Calculated properties

When monoclinic BiMn$_2$Na$_3$O$_6$ (space group C2/m) (P = 10 GPa) is calculated with HSE06 hybrid DFT, the maximum first-shell Na–neighbour separation r$_{max}$ is 2.492 angstrom and the dilatation ΔV/V is -8.910 %. We ran r2SCAN meta-GGA on Ti2VSi2 (space group P4/mbm) and found that its mean density of states in a window of roughly ±0.2 eV centred on E$_F$ is 0.496 states/eV per atom. We ran optB88-vdW on Cr2Ru3Sn (space group P4/mmm) and found that its mean density of states in a window of roughly ±0.2 eV centred on E$_F$ is 1.045 states/eV per atom, its spin polarisation near the Fermi level is 42.61 % and its largest local spin magnetic moment μ$_{spin}$ is 1.584 Bohr magnetons. When NiCo4Ga3 (space group P4/mmm) is calculated with PET-OMat-S (machine-learned potential), the volume per atom is 11.7 Å3/atom. When monoclinic Hg$_3$SeTe$_2$ (space group C2) is calculated with PET-OMAD-S (machine-learned potential), the G$_H$ is 12.05 GPa, the VRH Young's modulus is 31.27 GPa, the Poisson's ratio ν$_H$ in the Hill approximation is 0.298, the polycrystalline P-wave velocity is 2.144 km s⁻¹, the v$_t$ (polycrystal) is 1.150 km s⁻¹ and the Debye temperature from elastic constants is 125.3 K. When hexagonal Ni$_7$W (space group P-6m2) (uniaxial [1-100] strain of -1.5%) is calculated with EAM (force field), the E$_{strained}$ − E$_{unstrained}$ is 0.475 meV atom⁻¹ and the uniaxial tensile stress (negative in compression) is -1.308 GPa. When rhombohedral Cl$_6$HgMnNa$_2$ (space group R3) (ferromagnetic configuration) is calculated with DFT (PBEsol), the volume per atom is 23.5 Å3/atom. When tetragonal CaCoGe$_2$Ru (space group I-4m2) (uniaxial [001] strain of +0.8%) is calculated with r2SCAN meta-GGA, the volume per atom is 17.2 Å3/atom. When orthorhombic CoGe$_3$Ni$_3$Zr$_2$ (space group Amm2) (biaxial ε$_∥$ = +1%, (001) plane) is calculated with DFT (PBEsol), the volume per atom is 14.1 Å3/atom. We ran MACE-MPA-0 (machine-learned potential) on tetragonal Ir$_7$Ni (space group I4/mmm) (keeping the NiCu$_7$ lattice) and found that its bulk modulus is 888 GPa. When tetragonal GeTa$_2$ (space group I4/mmm) is calculated with HSE06 hybrid DFT, the elastic stiffness coefficient c$_{13}$ is 116.8 GPa, the elastic stiffness coefficient c$_{33}$ is 435.2 GPa, the elastic stiffness coefficient c$_{44}$ is 86.89 GPa, the Poisson's ratio ν$_H$ in the Hill approximation is 0.282, the polycrystalline P-wave velocity is 4.898 km s⁻¹ and the v$_t$ (polycrystal) is 2.698 km s⁻¹. When tetragonal niobium tetratelluride (space group P4/mcc) is calculated with PET-OMAD-S+D3(BJ) (machine-learned potential), the heat of formation is -0.31 eV atom⁻¹. We ran OFR2 on Zr3NbGa2C2 (space group P3m1) and found that its mean density of states in a window of roughly ±0.4 eV centred on E$_F$ is 0.367 states/eV per atom. We ran HSE06+D3 on monoclinic FeGaI$_6$ (space group Cm) (P = 0.5 GPa) and found that its net spin moment is 0.62 Bohr magnetons per atom. When Pd3SeS5 (space group R3) is calculated with rev-vdW-DF2, the volume per atom is 17.6 Å3/atom. We ran PET-OMat-S (machine-learned potential) on Zr10NbW (space group P-1) and found that its heat of formation is 0.07 eV atom⁻¹. When tetragonal Au$_4$CeGaZn (space group P4/nmm) is calculated with DFT (PBEsol), the volume per atom is 18.3 Å3/atom. We ran DFT (PBEsol) on a freestanding sheet of lead(II) iodide (biaxially strained in plane by +1%) and found that its calculated minimum vertical band gap is 2.789 eV. We ran r2SCAN meta-GGA on orthorhombic CoNi$_5$Pd (space group Imm2) and found that its mean density of states in a window of roughly ±0.2 eV centred on E$_F$ is 1.071 states/eV per atom, its spin polarisation near the Fermi level is -74.83 % and its largest local spin magnetic moment μ$_{spin}$ is 2.024 Bohr magnetons. When NaBaAgHfS4 (space group I-4) is calculated with HSE06 hybrid DFT, the lattice parameter a is 7.085 angstrom, the cell length c is 8.287 angstrom, the D$_{calc}$ is 4.590 g/cm³ and the average nearest-neighbour interatomic distance is 2.573 angstrom. We ran r2SCAN meta-GGA on orthorhombic CSnTa$_3$ (space group Cmcm) and found that its D$_{calc}$ is 13.93 g/cm³, its average nearest-neighbour interatomic distance is 2.317 angstrom, its lattice parameter a is 3.253 angstrom, its b-axis lattice constant is 11.56 angstrom, its cell length c is 8.542 angstrom and its mean distance d$_{avg}$ of the 8 nearest atoms from the Sn site is 2.877 angstrom. When monoclinic Br$_2$H$_2$Si (space group C2/c) is calculated with HSE06+D3, the calculated minimum vertical band gap is 6.226 eV. We ran HSE06 hybrid DFT on tetragonal MoNi$_2$Rh (space group P4/mmm) and found that its calculated bandgap is 0.00 eV. When trigonal C$_3$GePb$_8$ (space group P3m1) is calculated with vdW-DF3-opt2, the mean density of states in a window of roughly ±0.4 eV centred on E$_F$ is 0.433 states/eV per atom.